[DFT-PBEsol] EuAuAs(11-20) surface (P63/mmc), 8.8 Å film: mean nearest-neighbor separation = 2.691 Å, geometric slab thickness excluding atomic radii = 6.808 Å, shortest interatomic contact = 2.505 Å
[DFT-r2SCAN] Fe4Ni(10-11) surface (R-3m), 6.3 Å film: mean nearest-neighbor separation = 2.451 Å, geometric slab thickness excluding atomic radii = 5.756 Å, shortest interatomic contact = 2.415 Å
[DFT-r2SCAN] CaMgAuAl(001) surface (C2/m), 7.6 Å film: mean nearest-neighbor separation = 2.715 Å, geometric slab thickness excluding atomic radii = 6.500 Å, shortest interatomic contact = 2.579 Å
[DFT-PBEsol] VRhSb(110) surface (F-43m), 10.6 Å film: mean nearest-neighbor separation = 2.496 Å, geometric slab thickness excluding atomic radii = 8.939 Å, shortest interatomic contact = 2.289 Å
[DFT-PBEsol] Sc2Fe3Si(10-10) surface (P63/mmc), 12.7 Å film: mean nearest-neighbor separation = 2.491 Å, geometric slab thickness excluding atomic radii = 11.44 Å, shortest interatomic contact = 2.287 Å
[DFT-r2SCAN] IrCuZnGa (I-4m2), (100) surface, 5.7 Å film: mean nearest-neighbor separation = 2.548 Å, geometric slab thickness excluding atomic radii = 4.123 Å, shortest interatomic contact = 2.451 Å
[DFT-HSE06] ordered Mg0.25Hg0.25Zn0.5S(11-20) surface (R3m), 7.8 Å film: mean nearest-neighbor separation = 2.339 Å, geometric slab thickness excluding atomic radii = 6.545 Å, shortest interatomic contact = 2.252 Å
[DFT-PBEsol] Pd8AuSn6(11-20) surface (R-3), 7.8 Å film: mean nearest-neighbor separation = 2.635 Å, geometric slab thickness excluding atomic radii = 6.508 Å, shortest interatomic contact = 2.537 Å
[DFT-HSE06] PbS2 (Pa-3), (001) surface, 10.3 Å film: mean nearest-neighbor separation = 2.332 Å, geometric slab thickness excluding atomic radii = 7.523 Å, shortest interatomic contact = 2.071 Å
[DFT-HSE06] Pb3CdSnTe5(010) surface (Cm), 6.7 Å film: mean nearest-neighbor separation = 2.895 Å, geometric slab thickness excluding atomic radii = 4.647 Å, shortest interatomic contact = 2.696 Å
[DFT-HSE06] AlP (P42/mnm), (001) surface, 7.8 Å film: mean nearest-neighbor separation = 2.311 Å, geometric slab thickness excluding atomic radii = 6.154 Å, shortest interatomic contact = 2.302 Å
[DFT-r2SCAN] BaIrGeO6(11-20) surface (P312), 10.2 Å film (remark: not the ground state): mean nearest-neighbor separation = 1.924 Å, geometric slab thickness excluding atomic radii = 10.29 Å, shortest interatomic contact = 1.695 Å
[DFT-HSE06] Ag2HgSnS3Te(010) surface (Cm), 12.3 Å film: mean nearest-neighbor separation = 2.480 Å, geometric slab thickness excluding atomic radii = 12.31 Å, shortest interatomic contact = 2.341 Å
[DFT-PBEsol] Sc3Ir2Co(10-10) surface (P-3m1), 3.9 Å film: mean nearest-neighbor separation = 2.406 Å, geometric slab thickness excluding atomic radii = 3.124 Å, shortest interatomic contact = 2.125 Å
[DFT-r2SCAN] D022 TaNi3(100) surface, 7.2 Å film: mean nearest-neighbor separation = 2.479 Å, geometric slab thickness excluding atomic radii = 5.409 Å, shortest interatomic contact = 2.462 Å
[DFT-r2SCAN] Rh3Zn2Sb(11-20) surface (P-3m1), 6.5 Å film: mean nearest-neighbor separation = 2.569 Å, geometric slab thickness excluding atomic radii = 4.627 Å, shortest interatomic contact = 2.527 Å
[DFT-r2SCAN] Zr3Pt3ZnAl2(010) surface (Amm2), 12.2 Å film: mean nearest-neighbor separation = 2.646 Å, geometric slab thickness excluding atomic radii = 10.53 Å, shortest interatomic contact = 2.534 Å
[DFT-PBEsol] PrTeCl(100) surface (P4/nmm), 6.6 Å film: mean nearest-neighbor separation = 2.915 Å, geometric slab thickness excluding atomic radii = 7.032 Å, shortest interatomic contact = 2.740 Å
[DFT-HSE06] CaZnAs(010) surface (C2/m), 8.4 Å film: mean nearest-neighbor separation = 2.642 Å, geometric slab thickness excluding atomic radii = 6.452 Å, shortest interatomic contact = 2.455 Å
[DFT-r2SCAN] Rb2HfF6(11-20) surface (P-3m1), 12.2 Å film: mean nearest-neighbor separation = 2.173 Å, geometric slab thickness excluding atomic radii = 11.71 Å, shortest interatomic contact = 1.950 Å
[DFT-r2SCAN] Sc2HfIn(110) surface (P4/mmm), 6.9 Å film: mean nearest-neighbor separation = 2.999 Å, geometric slab thickness excluding atomic radii = 5.073 Å, shortest interatomic contact = 2.946 Å
[DFT-r2SCAN] ZrTi5(10-10) surface (P-62m), 17.7 Å film: mean nearest-neighbor separation = 2.873 Å, geometric slab thickness excluding atomic radii = 16.28 Å, shortest interatomic contact = 2.810 Å
[DFT-r2SCAN] VCo3Ni4 (I4/mmm), (100) surface, 3.4 Å film (remark: doubtful): mean nearest-neighbor separation = 2.369 Å, geometric slab thickness excluding atomic radii = 1.871 Å, shortest interatomic contact = 2.338 Å
[DFT-r2SCAN] Te(001) surface (Pm-3m), 9.5 Å film: mean nearest-neighbor separation = 3.022 Å, geometric slab thickness excluding atomic radii = 6.045 Å, shortest interatomic contact = 3.022 Å
[DFT-HSE06] BeZn2Te3(11-20) surface (P3m1), 4.2 Å film: mean nearest-neighbor separation = 2.468 Å, geometric slab thickness excluding atomic radii = 2.740 Å, shortest interatomic contact = 2.349 Å
[DFT-PBEsol] Y3Ni2CuAl3, (10-10) film, about 12 Å thick (on the ordered crystal's own axes), with Er for the outermost Y: mean nearest-neighbor separation = 2.627 Å, geometric thickness (center to center of the outermost atoms) = 10.82 Å, distance from a substituent to the closest unsubstituted atom of the slab = 2.834 Å
[DFT-PBEsol] FeCr2Se4(110) surface (C2/m), 6.8 Å film: mean nearest-neighbor separation = 2.358 Å, geometric slab thickness excluding atomic radii = 5.742 Å, shortest interatomic contact = 2.303 Å
[DFT-PBEsol] TiRuIrAl, film with its surfaces parallel to the (110) planes, about 11 Å thick, with Ga for the outermost Al: mean nearest-neighbor separation = 2.553 Å, geometric thickness (center to center of the outermost atoms) = 8.962 Å, distance from a substituent to the closest unsubstituted atom of the slab = 2.596 Å
[DFT-r2SCAN] PtPd4Bi(100) surface (C2/m), 9.3 Å film: mean nearest-neighbor separation = 2.763 Å, geometric slab thickness excluding atomic radii = 7.185 Å, shortest interatomic contact = 2.717 Å
[DFT-r2SCAN] V3Mo (Immm), (100) surface, 9.0 Å film: mean nearest-neighbor separation = 2.493 Å, geometric slab thickness excluding atomic radii = 7.468 Å, shortest interatomic contact = 2.369 Å
[DFT-r2SCAN] LaYBi2(11-20) surface (R-3m), 6.8 Å film: mean nearest-neighbor separation = 3.154 Å, geometric slab thickness excluding atomic radii = 4.841 Å, shortest interatomic contact = 3.078 Å
[DFT-r2SCAN] Ca3Rh(100) surface (Pnma), 7.6 Å film: mean nearest-neighbor separation = 2.927 Å, geometric slab thickness excluding atomic radii = 5.899 Å, shortest interatomic contact = 2.745 Å